First-principles data

Ga₂Sn₂Ge [I4̄]
functional: r2SCAN+rVV10
theoretical density: 5.46 g/cm^3
ΔE vs. competing phases: 142 meV/atom
E_coh per atom: 3.27 eV per atom
DOS at the Fermi level: 0.46 per eV per atom

Fe₄B₆O₁₃ [Cm]
functional: HSE06, on the structure from r2SCAN+U
electronic part of the relative permittivity (ε_el): 2.88

Ba₂AuAs [Fm3̄m]
functional: r2SCAN+rVV10
enthalpy of formation: -1.1 eV per atom

KBaBi [P63/mmc], (0001) surface
functional: r²SCAN
surface energy γ: 0.3 J m-2

PtWO₄ [Cmmm]
functional: r2SCAN+U, with independent particles
k (film, λ = 365 nm): 0.83
thin-film refractive index (n) at λ = 365 nm: 1.62

GdAl(BO₃)₂ [Ibam]
functional: HSE06
calculated smallest direct gap: 6.46 eV

NiPt2Al6 [P-3m1], wavelength: 532, thickness: 10
functional: GGA-PBEsol
lowest plasma energy ħω_p over all polarisations: 6.98 eV
intermediate-to-maximum principal plasma frequency ratio: 1
spectral reflectance at 532 nm: 54 %
plasmonic quality factor −ε_1/ε_2 at 532 nm: 0.74
L* colour parameter: 83
a* (+ red, − green): 7

Zn₂Pt₂SnO₈ [C2/m]
functional: r²SCAN
calculated energy gap: 1.5 eV

GaSbSe [P2/m]
functional: r2SCAN+rVV10
enthalpy of formation: -0.4 eV per atom

HfMoTc₂ [Fm3̄m]
functional: r²SCAN
enthalpy of formation: -0.3 eV per atom

chloromagnesite (anhydrous magnesium chloride), temperature: 300
functional: r2SCAN+rVV10
maximum over directions of the lattice thermal conductivity (LTC) at room temperature using r²SCAN with a dispersion correction: 10.6 W m⁻¹ K⁻¹
directionally averaged lattice thermal conductivity κ_l at room temperature for a monoisotopic composition (Peierls–Boltzmann equation, r2SCAN): 7.69 W m⁻¹ K⁻¹
four-phonon contribution to the total scattering rate of heat-carrying phonons at room temperature (BTE, r2SCAN): 8.0 %
phonon mean free path at 50% cumulative lattice thermal conductivity at room temperature (BTE, r2SCAN): 16.0 nm
κ_L along a at room temperature (BTE, r2SCAN): 10.58 W m⁻¹ K⁻¹
b-axis lattice thermal conductivity at room temperature from the Boltzmann transport equation with r2SCAN: 10.58 W m⁻¹ K⁻¹

ThNi2Sn2 [P4/nmm]
functional: r2SCAN+rVV10
maximum directional plasma frequency ω_p,max: 4.43 eV
difference between the maximum and minimum plasma frequencies: 0.68 eV

ZrPt3 [R-3m]
functional: r2SCAN+rVV10
theoretical density: 17.43 g/cm^3
ΔE vs. competing phases: 6 meV/atom
E_coh per atom: 7.20 eV per atom
DOS at the Fermi level: 0.193 per eV per atom

NaAlTe₂ [Ibam]
functional: DD-RSH-CAM with spin-orbit coupling
calculated excess of the smallest direct bandgap over the fundamental bandgap at the DD-RSH-CAM level: 0.10 eV

trirutile Ta₂VO₆, temperature: 300, grain: 50
functional: Boltzmann equation in r2SCAN+U
remark: without scattering by spins
κ_l,avg (300 K, phonon BTE, r2SCAN+U): 9.52 W m⁻¹ K⁻¹
minimum over directions of the lattice thermal conductivity κ_l at room temperature from Boltzmann transport using r2SCAN with a Hubbard U correction: 8.68 W m⁻¹ K⁻¹
lattice thermal conductivity anisotropy κ_max/κ_min at room temperature (r2SCAN+U, BTE): 1.15
r2SCAN+U direction-averaged lattice thermal conductivity κ_L for 50 nm grains at room temperature: 5.2 W m⁻¹ K⁻¹

CaAl₂C₂ [I4/mmm]
functional: r2SCAN with the gap of HSE06, with independent particles
k (film, λ = 193 nm): 2.33
thin-film refractive index (n) at λ = 193 nm: 2.30

Zn₆Ge₅SiAs₁₂ [I4̄]
functional: HSE06
calculated smallest direct gap: 0.96 eV

MnPd₄ [I4/m]
functional: r²SCAN
imaginary part of the interband dielectric function averaged over 800–2500 nm: 57.6
average 700–1350 nm optical absorption per particle volume for a small spherical nanoparticle in water: 3.7 μm² per μm³
average 400–700 nm optical absorption per particle volume for a small spherical nanoparticle in water: 14.4 μm² per μm³

LuCo4Sn3Sb9 [R3]
functional: r2SCAN+rVV10
magnetic moment: 0.0 μ_B/atom

YMg9 [R-3m]
functional: r²SCAN
enthalpy of formation: 0.0 eV per atom

La₂Bi₄O₉ [C2]
functional: r²SCAN
ε_∞ (r2SCAN): 5.50

DySBr [Pmmn]
functional: r2SCAN+rVV10
remark: 4f levels left out
calculated energy gap: 3.1 eV

MoC (molybdenum monocarbide) [I4₁md], temperature: 300
functional: Boltzmann equation in PET-MAD, on a structure that the potential relaxed and DFT didn't
mean frequency-normalised phonon linewidth at room temperature from MLIP-based Boltzmann transport: 0.40 %
relative weight of the Wigner coherence term in κ_lat at room temperature (BTE with an ML interatomic potential): 0.00 %
fraction of the scattering of heat-carrying phonons arising from four-phonon (4ph) processes at room temperature in a Boltzmann transport calculation with a machine learning interatomic potential (MLIP): 9.0 %
phonon mean-free-path at a normalised accumulated thermal conductivity of 0.5 at room temperature (Peierls–Boltzmann equation, ML interatomic potential): 132.0 nm

W₂ReB₆ [Cmcm]
functional: r²SCAN
magnetic moment: 0.0 μ_B/atom